First-principles data

initially clean monoclinic HfO2(-111) with 5.3 O per nm² each replaced by 2 F, A = 1.31 nm² per surface cell by r2SCAN+rVV10 → highest occupied level of the slab (relative to vacuum) -8.43 eV, lowest unoccupied level of the slab (relative to vacuum) -4.00 eV
amorphous SiO2 with a surface OH density of 4.1 nm⁻², reaction O-H* + SiH(NMe2)3 → O-Si(NMe2)3* + H2 (first ligand exchange), lateral cell size 1.45 nm² by r2SCAN+rVV10 (remark: one patch of a glass that a learned potential made) → highest occupied level of the slab (before the step, relative to vacuum) -8.14 eV, lowest unoccupied level of the slab (before the step, relative to vacuum) -1.94 eV, change in the cell's outward dipole (at the transition state, from the surface before the step) 0.55 e Å
clean AlN(11-20) surface, neutral In atom on Al's site, lateral cell size 1.07 nm² by r2SCAN+rVV10 (remark: its k-points omit Γ, so the gap may be too wide) → highest occupied level of the slab (with In in the fifth atomic layer, relative to vacuum) -6.12 eV, lowest unoccupied level of the slab (with In in the fifth atomic layer, relative to vacuum) -2.07 eV
Ge(111) surface with each topmost Ge atom bonded to one Cl atom, etch step (*Ge)3GeCl + H2O(g) + H2O(g) → (*Ge)3Ge(OH) + HCl(g) + H2O(g) (H2O replacing Cl, with a second H2O as the proton's relay), 1.25 nm² slab model by r2SCAN+rVV10 (remark: its k-points omit Γ, so the gap may be too wide) → highest occupied level of the slab (before the step, relative to vacuum) -6.27 eV, lowest unoccupied level of the slab (before the step, relative to vacuum) -4.91 eV, highest occupied level of the slab (after the step, with any gaseous product gone, relative to vacuum) -6.22 eV
bare β-Si3N4(0001), reaction SiH3(NiPr2) → SiH3* + NiPr2* (dissociative adsorption), lateral cell size 1.50 nm² by r2SCAN+rVV10 → highest occupied level of the slab (before the step, relative to vacuum) -6.21 eV, lowest unoccupied level of the slab (before the step, relative to vacuum) -3.34 eV
chlorine-modified α-Al2O3(0001) (7.3 O/nm² of the bare surface replaced, each by 2 Cl), A = 1.37 nm² per surface cell by r2SCAN+rVV10 (remark: a rebuilt layer, which a real surface needn't reach) → highest occupied level of the slab (relative to vacuum) -8.33 eV, lowest unoccupied level of the slab (relative to vacuum) -4.97 eV
amorphous InGaZnO4 with 6.9 OH/nm², full inhibitor layer of aniline (bound by aniline + OH* → C6H6N* + H2O), grafting density 4.3 molecules/nm², 1.16 nm² simulation cell by r2SCAN+rVV10 (remark: one patch of a glass that a learned potential made; sensitive to the site; the slab has a lower form) → highest occupied level of the slab (relative to vacuum) -4.80 eV, lowest unoccupied level of the slab (relative to vacuum) -4.15 eV
(2×1)-reconstructed Si(100) surface with one NH2/H pair on every dimer and all NH2 on the same side of the row, etch step (*Si)2(*SiH)Si(NH2) + HBr(g) → (*Si)2(*SiH)SiBr + NH3(g) (HBr replacing NH2), 1.18 nm² slab model by r2SCAN+rVV10 (remark: its k-points omit Γ, so the gap may be too wide) → highest occupied level of the slab (before the step, relative to vacuum) -4.54 eV, lowest unoccupied level of the slab (before the step, relative to vacuum) -3.02 eV, highest occupied level of the slab (after the step, with any gaseous product gone, relative to vacuum) -4.85 eV, lowest unoccupied level of the slab (after the step, with any gaseous product gone, relative to vacuum) -3.29 eV
amorphous Ta2O5 with 4.7 OH/nm², full inhibitor layer of 3-hexyne (bound by hexyne + H* → C6H11*), grafting density 3.1 molecules/nm², 1.27 nm² simulation cell by r2SCAN+rVV10 (remark: one patch of a glass that a learned potential made; the slab has a lower form; this layer may not form) → highest occupied level of the slab (relative to vacuum) -4.74 eV, lowest unoccupied level of the slab (relative to vacuum) -2.55 eV
clean bixbyite-type In2O3(111), etch step F2(g) → F (on 1 In and 1 O) + F (on 2 In) (F2 breaking its F-F bond), 1.78 nm² slab model by r2SCAN+rVV10 → highest occupied level of the slab (before the step, relative to vacuum) -6.52 eV, lowest unoccupied level of the slab (before the step, relative to vacuum) -5.13 eV, change in the cell's outward dipole (with the products adsorbed, from the surface before the step) -0.17 e Å
bare (10-10) surface of AlN, etch step HCl(g) → Cl (on 1 Al) + H (on 1 N) (HCl splitting its H-Cl bond, starting over Al and N), 0.93 nm² slab model by r2SCAN+rVV10 → highest occupied level of the slab (before the step, relative to vacuum) -5.85 eV, lowest unoccupied level of the slab (before the step, relative to vacuum) -2.73 eV, change in the cell's outward dipole (with the products adsorbed, from the surface before the step) -0.26 e Å
bare (100)-oriented Si0.5Ge0.5 surface reconstructed into a p(2×2) pattern of tilted dimers, slab cell with a surface area of 1.22 nm² by HSE06-D3(BJ)//r2SCAN+rVV10 (remark: one random arrangement of the alloy) → highest occupied level of the slab (relative to vacuum) -5.44 eV, lowest unoccupied level of the slab (relative to vacuum) -4.52 eV
hydroxylated rutile SnO2(110), with 4.7 terminal OH and 4.7 bridging OH per nm², slab cell with a surface area of 1.29 nm² by HSE06-D3(BJ)//r2SCAN+rVV10 (remark: sensitive to the slab's thickness) → highest occupied level of the slab (relative to vacuum) -8.39 eV, lowest unoccupied level of the slab (relative to vacuum) -5.00 eV
adsorbate-free wurtzite-type ZnO(10-10), etch step CF4(g) → CF3 (on 1 O) + F (on 2 Zn) (CF4 breaking its C-F bond), 1.34 nm² slab model by r2SCAN+rVV10 → highest occupied level of the slab (before the step, relative to vacuum) -5.91 eV, lowest unoccupied level of the slab (before the step, relative to vacuum) -4.68 eV, change in the cell's outward dipole (at the transition state, from the surface before the step) -0.10 e Å